Computed values

Within r²SCAN+rVV10, Na2PbThSe4 in P2/m is found to have a nearest neighbours (Th–Se) of 2.88 Å, a nearest neighbours (Na–Se) of 2.98 Å and a nearest neighbours (Pb–Se) of 3.04 Å.
Within r2SCAN meta-GGA, Mg6PdAu3 in P2_1/m is found to have a nearest neighbours (Mg–Pd) of 2.67 Å, a nearest neighbours (Mg–Au) of 2.71 Å and a nearest neighbours (Mg–Mg) of 2.92 Å.
TlCr2Br6 in P-31m was studied in r²SCAN+U+rVV10, where its nearest neighbours (Cr–Br) equals 2.58 Å and its nearest neighbours (Tl–Br) equals 3.23 Å.
UTe2I2 in C2/m was studied in r²SCAN+rVV10, where its nearest neighbours (Te–Te) equals 2.71 Å and its nearest neighbours (U–I) equals 3.09 Å.
Within r2SCAN meta-GGA, Ti6MoSb2 in P-62m is found to have a nearest neighbours (Ti–Mo) of 2.52 Å and a nearest neighbours (Ti–Sb) of 2.82 Å.
Within r²SCAN+rVV10, C12H11CdCl2N5O3 in P-1 is found to have a nearest neighbours (N–H) of 1.02 Å, a nearest neighbours (C–H) of 1.08 Å, a nearest neighbours (C–O) of 1.22 Å, a nearest neighbours (O–N) of 1.23 Å, a nearest neighbours (C–N) of 1.29 Å and a nearest neighbours (Cd–N) of 2.31 Å.
SrZnIn6 in P4/mmm was studied in r2SCAN meta-GGA, where its nearest neighbours (In–In) equals 2.76 Å, its nearest neighbours (Zn–In) equals 2.89 Å and its nearest neighbours (Sr–In) equals 3.78 Å.
Within r²SCAN+rVV10, Y2Au2Bi in P4/mbm is found to have a nearest neighbours (Au–Au) of 2.78 Å, a nearest neighbours (Y–Au) of 3.01 Å and a nearest neighbours (Au–Bi) of 3.08 Å.
NiIrSe6 in P-1 was studied in r2SCAN meta-GGA, where its nearest neighbours (Ni–Se) equals 2.30 Å, its nearest neighbours (Se–Se) equals 2.31 Å and its nearest neighbours (Ir–Se) equals 2.47 Å.
Within r²SCAN+rVV10, Sr3PbS4 in Pmmm is found to have a nearest neighbours (Sr–S) of 2.99 Å and a nearest neighbours (Pb–S) of 3.00 Å.
Within r2SCAN meta-GGA, Mg2CuGa6 in C2/m is found to have a nearest neighbours (Cu–Ga) of 2.52 Å and a nearest neighbours (Mg–Ga) of 2.98 Å.
Within r2SCAN meta-GGA, Cr3Se2S2 in C2/m is found to have a nearest neighbours (Cr–S) of 2.47 Å and a nearest neighbours (Cr–Se) of 2.48 Å.
Within r2SCAN meta-GGA, Sc5As3 in Pnma is found to have a nearest neighbours (Sc–As) of 2.64 Å.
Within r2SCAN meta-GGA, Ti5Sn3B in P6_3/mcm is found to have a nearest neighbours (Ti–B) of 2.27 Å, a nearest neighbours (Ti–Ti) of 2.71 Å and a nearest neighbours (Ti–Sn) of 2.80 Å.
Within r2SCAN meta-GGA, NiRuIr3 in P21/m is found to have a nearest neighbours (Ni–Ru) of 2.62 Å and a nearest neighbours (Ru–Ir) of 2.62 Å.
Within r2SCAN meta-GGA, IrAl2 in Cmcm is found to have a nearest neighbours (Ir–Al) of 2.44 Å.
Within r²SCAN+rVV10, C8H5F in P2_1/c is found to have a nearest neighbours (C–H) of 1.07 Å, a nearest neighbours (C–C) of 1.21 Å and a nearest neighbours (C–F) of 1.35 Å.
ZrVSi in P4/nmm was studied in r2SCAN meta-GGA, where its nearest neighbours (V–Si) equals 2.55 Å and its nearest neighbours (Zr–Si) equals 2.73 Å.
CaEu2TaO6 in P2_1/c was studied in r2SCAN meta-GGA, where its nearest neighbours (Ta–O) equals 1.99 Å, its nearest neighbours (Ca–O) equals 2.29 Å and its nearest neighbours (Eu–O) equals 2.35 Å.
Within r2SCAN meta-GGA, Ca4LaO(BO3)3 in Cm is found to have a nearest neighbours (B–O) of 1.37 Å, a nearest neighbours (Ca–O) of 2.30 Å and a nearest neighbours (La–O) of 2.30 Å.
Within r²SCAN+rVV10, C14H13IN2O5 in Cc is found to have a nearest neighbours (C–H) of 1.08 Å, a nearest neighbours (C–O) of 1.22 Å, a nearest neighbours (C–N) of 1.33 Å, a nearest neighbours (N–N) of 1.34 Å, a nearest neighbours (C–C) of 1.39 Å and a nearest neighbours (C–I) of 2.06 Å.
Within r2SCAN meta-GGA, Ti3VGa2 in P-3m1 is found to have a nearest neighbours (Ti–Ga) of 2.59 Å and a nearest neighbours (Ti–V) of 2.70 Å.
CsLiNpS3 in Cmcm was studied in r²SCAN+rVV10, where its nearest neighbours (Li–S) equals 2.39 Å, its nearest neighbours (Np–S) equals 2.71 Å and its nearest neighbours (Cs–S) equals 3.53 Å.
RbPbScBr6 in P-31c was studied in r²SCAN+rVV10, where its nearest neighbours (Sc–Br) equals 2.66 Å, its nearest neighbours (Pb–Br) equals 3.01 Å and its nearest neighbours (Rb–Br) equals 3.36 Å.